With harmonic transition-state theory on RPBE//rev-vdW-DF2, we obtain for the reaction TiF4* → TiF3* + F* on Si-terminated C54-TiSi2(111) precovered with 17.6 H per nm² (1.36 nm² cell) (remark: the surface itself rearranges; the layer has a lower arrangement that the search missed; the layer rearranges into a higher form than its reference, and a lower one may exist; the search may have missed a lower arrangement of the layer; may include a further rebuilding of the surface; may be too fast, as any rise to the separated fragments isn't counted; the reactant is unbound in this method, so this means little) a log10(k_f/s⁻¹) at 200 °C of -2.2, a log10(k_f/s⁻¹) at 300 °C of 0.1 and a log10(k_f/s⁻¹) at 400 °C of 1.7.

With PBEsol ΔSCF on r2SCAN+rVV10 geometries, we obtain for a C atom (in C2H5Al; bonded to 2 H and Al, and to 3 Ta of the surface) of reacted AlMe3 (split into C2H5Al (on Ta), H (on Ta) and CH3 (on Ta)) on pristine Ta(110) (at a coverage of 0.81/nm²) (remark: not checked against measurements; other products may be lower) a vacuum-referenced C 1s BE shift (adsorbate-free substrate's work function added) from the vapor-phase AlMe3 value for C with bonds to 3 H and Al of -1.01 eV.

With DD-PBE0 on HSE06 geometries, we obtain for the Tc_Si defect in alpha-quartz SiO2 (space group #154) (charge -1, spin 2, about C2 symmetry, nucleus: Si with 4 O at 1.58 to 1.63 Å, 3.19 Å from the atom with the most spin, mean of 2 alike) (remark: the isotropic part lacks core polarization) a ²⁹Si isotropic hyperfine coupling constant of -4.91 MHz and an anisotropic HF interaction constant b for ²⁹Si (defined by A∥ = a + 2b) of -0.67 MHz.

Calculations on the band of the torsion of OH bonded to Si (mixed with the bend of OH bonded to Hf and Si; one mode per cell) at the reacting site after the step O-H* + HfCl4 → O-HfCl3* + HCl on 4H-SiC(0001):OH (1 OH per top Si) (slab model with a cell area of 1.0 nm²) with r2SCAN+rVV10 (remark: an idealized termination; the product may have lower forms) yield a band position (harmonic approximation) of 643 cm^-1.

Calculations on the (Y_Hf–H_i) defect complex in ZrHfO4 (space group #7) (ordered alloy, ground-state structure in each charge state) with r²SCAN (remark: not checked against measurements) yield a lowest principal elastic dipole moment at charge 0 (positive sign: defect expands the lattice) of 8.0 eV, a middle principal value of the elastic dipole tensor P_ij at q = 0 (positive = expands the crystal) of 11.5 eV and a largest principal value of the elastic dipole tensor in charge state 0 (positive for lattice expansion) of 13.3 eV.

Calculations on planar-constrained hexagonal h-AlN with 16.7% of the cations replaced by Ca and 16.7% by Hf (+1% biaxial strain relative to the wurtzite phase's (0001) plane, one Al32Ca8Hf8N48 SQS cell) with r²SCAN (remark: not checked against measurements) yield a cell length a of 3.335 Å and a c lattice parameter of 4.611 Å.

With DD-r2SCAN, we obtain for the (Au_Si–Cr_i) defect complex in diamond cubic Si (space group #227) (most stable geometry for each charge state) (remark: the spin is unsure) a lowest eigenvalue of the elastic dipole tensor in charge state +1, with the Fermi level at the VBM (positive for lattice expansion) of 5.2 eV, an intermediate principal value of the elastic dipole tensor (positive = expansive) for charge state +1, Fermi level at the VBM of 5.2 eV and a maximum eigenvalue of the elastic dipole tensor P_ij for q = +1 and E_F = E_VBM (positive = expansive) of 8.5 eV.

With PBE0-D3(BJ)//ωB97X-D3(BJ), we obtain for the gas-phase protolysis InCl3 + (CH3)2NNH2 → In(CH3N(CH3)NH)Cl2 + HCl a Δ_rH(298 K) of 78.1 kJ mol⁻¹.

With r²SCAN, we obtain for a Ga atom (bonded to 4 O; 2.31 Å from the defect) at interstitial H (charge -1; as a hydroxyl; nearest metals Ga at 2.2 Å, Ga at 2.3 Å, In at 2.7 Å, Ga at 3.3 Å and Ga at 3.6 Å) in amorphous indium-gallium oxide (1:5 In:Ga) (remark: not checked against measurements; a learned potential made the glass; the structure isn't a minimum in HSE06; it may ionize in a larger cell; metals trap two of the electrons, and in HSE06 such forms are almost never as stable as charge +1; without the cell's charged background, about 0.2 eV higher per unit of positive charge; with the core hole its sign may differ) a Ga 1s binding energy shift in the initial-state approximation, relative to the Ga mean in the pristine film of 0.03 eV and an initial-state ΔBE(Ga 1s) vs. the same atom without the defect of 0.01 eV.

Calculations on the (Y_Ge–V_O) defect complex in quartz-type GeO2 (most stable geometry for each charge state) with HSE06 (remark: not checked against measurements) yield a change in charged-state formation energy at E_F = VBM, q = +1, hydrostatic ΔV/V = -1.5% of 11 meV, a change in charged-state formation energy at E_F = VBM, q = +1, hydrostatic ΔV/V = +1.5% of -21 meV, a change in defect formation energy at -2% biaxial strain in the (001) plane for charge state +1, with the Fermi level at the VBM of 13 meV, a change in defect formation energy at +2% biaxial strain in the (001) plane for charge state +1, with the Fermi level at the VBM of -62 meV, a ΔE_form (-1% strain, uniaxial stress ∥ [100], q = +1, E_F at VBM, most stable orientation) of -4 meV and a ΔE_form (+1% strain, uniaxial stress ∥ [100], q = +1, E_F at VBM, most stable orientation) of -10 meV.

With HSE06 on r2SCAN geometries, we obtain for an Rh atom inserted into amorphous Hf2Si2O5N2 (defect charge 0, energetically preferred site of each cell, arithmetic mean over cells) (remark: not checked against measurements; a learned potential made the glass) an E_sol (ref. free Rh atom) of -2.62 eV.

Calculations on one He atom in amorphous phase of In2O3 (at one cell's bottleneck, in a ring of 3 In and 3 O atoms, centred 1.84 Å from the nearest atom of the undisturbed glass, closest contact He to O 1.99 Å) with rev-vdW-DF2 on r2SCAN+rVV10 geometries (remark: not checked against measurements; a learned potential made the glass; bonds of the glass change) yield a permeation barrier (highest point on the lowest-barrier path through the glass, relative to the free gas) of 1.91 eV and an overall diffusion barrier along the optimal minimum-energy path (MEP) through the glass, referenced to the lowest-energy site of 1.37 eV.

Calculations on gaseous Mn(EtCp)(OH) (name: (ethylcyclopentadienyl)(hydroxo)manganese) with ωB97M-V//ωB97X-D3(BJ) (remark: not checked against measurements) yield an adiabatic ionisation energy of 7.42 eV and an EA_v of 0.14 eV.

Calculations on the removal of one surface atom as H2O(g) on Cu2O(111) (initially clean) + 7.3 HBr(ads) per nm² (in-plane supercell area: 1.24 nm2) with rev-vdW-DF2//r2SCAN+rVV10 (remark: not checked against measurements; a rebuilt layer, which a real surface needn't reach; an upper bound) yield an E_removal (easiest site found, any ligands from the surface) of 0.39 eV.

Calculations on the band of the antisymmetric W-F stretch of F bonded to W (mixed with the Ga-O stretch of OH bonded to Ga and In; 2 modes per cell) at the reacting site after the step O-H* + O-WF5* → (O)2WF4* + HF (earlier: WF6 binds at O-H and loses F as HF) on amorphous InGaZnO4 with a surface OH density of 6.9 nm⁻² (slab model with a cell area of 1.2 nm²) with PBEsol (remark: one small patch, and a learned potential made the glass; the product may have lower forms) yield a mean bond length ⟨r⟩ of the stretching bonds of 1.924 Å.

With r2SCAN+rVV10, we obtain for the reaction Si-C + HCl → Si-Cl + H-C of one molecule with one Si-C bond in amorphous Si40C44H60 (SiC:H, [H] = 42 at.%) (at one 1.9 Å bond picked for a low transition state, with the attacked Si bonded to 4 C, and the leaving C to 4 Si at angles of 84°, 104° and 136° to the bond, with the molecule beside it, before it reacts) (remark: the glass is a bond-switching model) a Bader charge on Si at the site of attack of 2.78 e, a Bader charge on the leaving C atom of -2.71 e, an AIM charge on the chlorine atom from the reactant molecule of -0.45 e and a net Bader charge on the transferring H of 0.35 e.

Calculations on a neutral 180° domain wall in monolayer SiTe of the SnS type (initial wall position on a row containing the top metal, 10-cell supercell holding two walls) with r2SCAN+rVV10 (remark: not checked against measurements; the wall may be at a saddle, and functionals differ widely) yield a domain wall thickness from the maximum gradient between adjacent rows of 8.6 Å and a maximum polar displacement within a domain as a fraction of the single-domain value of 0.90.

Calculations on solid Ti(C11H19N2)3(C4H6N3) (C11H19N2 has SMILES CC(C)(C)c1cc(C(C)(C)C)[n-]n1, C4H6N3 has SMILES Cc1n[n-]c(C)n1) (molecular crystal, SG P21/c, 4 f.u./primitive cell, disordered structure treated as ordered) with r2SCAN+rVV10//rev-vdW-DF2 (remark: the same calculation in rev-vdW-DF2 missed its lab check on differences between like compounds) yield a static energy of sublimation ΔE_sub, phonons and molecular vibrations excluded of 194.7 kJ mol⁻¹ and an enthalpy of sublimation at 298 K, estimated as the static sublimation energy minus 2RT of 189.7 kJ mol⁻¹.

Calculations on the removal of one surface atom as PdCl2(g) on clean Pd(111) surface after uptake of 11.4 Cl atoms/nm² (in-plane supercell area: 0.79 nm2) with rev-vdW-DF2//r2SCAN+rVV10 (remark: not checked against measurements; a rebuilt layer, which a real surface needn't reach; an upper bound; its electronic state is in doubt; r2SCAN+rVV10's magnetism here may be an artefact) yield an E_removal (easiest site found, any ligands from the surface) of 2.72 eV.

With r2SCAN ΔSCF, we obtain for the (Ga_Al–Hf_Al) defect complex in w-AlN (charge -1, atom: Ga with 3 N at 2.02 to 2.07 Å, part of the defect) (remark: such values missed their lab check, which had only other elements) a Ga 2p core-level binding energy shift relative to substitutional Ga on the Al site in charge state 0 of -1.42 eV, a Ga 2p initial-state CLS vs. Ga_Al (q = 0) of -1.03 eV and a Ga 2p XPS shift due to final-state effects (referenced to gallium substituting for aluminum in the 0 charge state) of -0.39 eV.

Calculations on an interfacial Al dangling bond backed by three N, with Cl added, in Si3N4 on the polar faces of Al0.25Ga0.75N (within Al0.25Ga0.75N at 0.7 Å from interface 1, formed by Si3N4 and the metal-polar (0001) surface of Al0.25Ga0.75N) with HISS (remark: one site in one model; the site was built around H, so may be tight; a lower structure may be missing; not checked against measurements) yield a binding energy E_b referenced to an isolated Cl atom, positive for a bound state, with the defect charge unchanged at 0 of 3.71 eV, a binding energy relative to an isolated Cl atom (positive if bound) with the Fermi level at the valence band maximum of Al0.25Ga0.75N of 0.01 eV, a Cl binding energy E_b (free-atom reference, positive if bound, E_F at Al0.25Ga0.75N midgap) of 2.31 eV and an energy gain on capture of a neutral Cl atom from vacuum (Fermi level at the Al0.25Ga0.75N conduction-band minimum, positive if exothermic) of 3.71 eV.

With HSE06 on r2SCAN geometries, we obtain for an O atom (bonded to 3 Ga; 2.66 Å from the defect) at an O vacancy (charge 0; the missing O was bonded to 3 Ga; nearest metals Ga at 1.7 Å, Ga at 1.7 Å, Ga at 2.1 Å, Ga at 3.1 Å and Ga at 3.2 Å) in Ga2O3 (amorphous) (remark: such values missed their lab check; a learned potential made the glass; the sign means little, as η is near 1) a ¹⁷O quadrupole coupling C_Q (eQV_zz/h) of 4.92 MHz.

With PBEsol + non-self-consistent spin-orbit coupling on rescaled r2SCAN geometries, we obtain for a free-standing 1.08 nm thick (100) film of Al2Pt (space group #225) (7 atomic layers thick, Al-terminated top and bottom, current in the [001] direction at 300 K) (remark: not checked against measurements) a ballistic conductance per unit width at E − E_F = -0.2 eV of 8.45 G₀/nm, a ballistic conductance per unit width at E − E_F = -0.1 eV of 9.30 G₀/nm, a ballistic conductance per unit width at E − E_F = +0.1 eV of 8.44 G₀/nm and a ballistic conductance per unit width at E − E_F = +0.2 eV of 9.49 G₀/nm.

Calculations on an Ag monomer on Al(100) with r2SCAN+rVV10 yield an exchange-reaction energy with a surface atom of 0.338 eV.